Calculated properties

- normal spinel magnesium orthostannate [#227], 300 K: r²SCAN median mean free path of heat-carrying phonons 140 nm, median vg of heat-carrying phonons 4.1 km s⁻¹, median phonon lifetime (heat-carrying modes) 29 ps
- K2PtC2 [#164], 600 K: r²SCAN median mean free path of heat-carrying phonons 11 nm, median vg of heat-carrying phonons 5.6 km s⁻¹, median phonon lifetime (heat-carrying modes) 3.7 ps